Q: What does r2SCAN give for Cr4Si3 (space group P-1)?
A: The ρ is 5.62 g/cm³, the energy above the convex hull of competing phases is 40 meV per atom, the crystal binding energy relative to isolated atoms is 4.18 eV atom⁻¹ and the N(EF) is 0.45 per eV per atom.

Task: estimate the r2SCAN+rVV10 result for Mg2Ti2Se5 (space group P21/m).
Answer: ρ 4.74 g/cm³, energy above the convex hull of competing phases 89 meV per atom, crystal binding energy relative to isolated atoms 4.32 eV atom⁻¹ and N(EF) 0.17 per eV per atom

Task: estimate the PBEsol result for ZrMnSi (space group Pnma).
Answer: ρ 6.41 g/cm³ and N(EF) 0.64 per eV per atom

Q: What does r2SCAN+rVV10 give for Pd5Te3 (space group P321)?
A: The ρ is 9.29 g/cm³, the energy above the convex hull of competing phases is 22 meV per atom, the crystal binding energy relative to isolated atoms is 4.07 eV atom⁻¹ and the N(EF) is 0.34 per eV per atom.

Task: estimate the r2SCAN result for Ti2TaC (space group P21/m).
Answer: ρ 8.33 g/cm³, energy above the convex hull of competing phases 42 meV per atom, crystal binding energy relative to isolated atoms 6.76 eV atom⁻¹ and N(EF) 0.82 per eV per atom

Q: What does r2SCAN+rVV10 give for Al3CO2 (space group P21/c)?
A: The ρ is 2.75 g/cm³, the energy above the convex hull of competing phases is 63 meV per atom and the crystal binding energy relative to isolated atoms is 6.00 eV atom⁻¹.

Q: What does r2SCAN give for hafnium dodecaboride (space group Fm-3m)?
A: The ρ is 5.11 g/cm³, the energy above the convex hull of competing phases is 52 meV per atom, the crystal binding energy relative to isolated atoms is 6.40 eV atom⁻¹ and the N(EF) is 0.10 per eV per atom.

Q: What does r2SCAN+rVV10 give for Ca3CTe (space group Pm-3m)?
A: The ρ is 3.47 g/cm³, the crystal binding energy relative to isolated atoms is 4.08 eV atom⁻¹ and the N(EF) is 0.111 per eV per atom.

Q: What does r2SCAN give for Al3C2 (space group P-3m1)?
A: The ρ is 2.88 g/cm³, the energy above the convex hull of competing phases is 38 meV per atom, the crystal binding energy relative to isolated atoms is 5.37 eV atom⁻¹ and the N(EF) is 0.03 per eV per atom.

Q: What does r2SCAN+rVV10 give for HfSn2O6 (space group Pnnm)?
A: The ρ is 7.76 g/cm³, the energy above the convex hull of competing phases is 21 meV per atom and the crystal binding energy relative to isolated atoms is 5.98 eV atom⁻¹.

Q: What does r2SCAN give for Sr2FeCo3Si4 (space group Cm)?
A: The ρ is 5.17 g/cm³, the crystal binding energy relative to isolated atoms is 4.51 eV atom⁻¹ and the N(EF) is 0.36 per eV per atom.

Task: estimate the r2SCAN result for Sr2YBiSe5 (space group P-1).
Answer: ρ 5.10 g/cm³, energy above the convex hull of competing phases 29 meV per atom and crystal binding energy relative to isolated atoms 4.28 eV atom⁻¹

Task: estimate the r2SCAN+U+rVV10 result for BiCrGeO5 (space group P212121).
Answer: ρ 7.38 g/cm³ and energy above the convex hull of competing phases 3 meV per atom

Task: estimate the r2SCAN+U result for FeSc3O6 (space group P1).
Answer: ρ 4.13 g/cm³ and energy above the convex hull of competing phases 22 meV per atom

Q: What does r2SCAN give for WNi3Cu2 (space group Cm)?
A: The ρ is 11.65 g/cm³, the energy above the convex hull of competing phases is 16 meV per atom, the crystal binding energy relative to isolated atoms is 4.98 eV atom⁻¹ and the N(EF) is 0.55 per eV per atom.

Task: estimate the r2SCAN result for ErFe3B2 (space group P6/mmm).
Answer: ρ 8.56 g/cm³, energy above the convex hull of competing phases 91 meV per atom and N(EF) 0.43 per eV per atom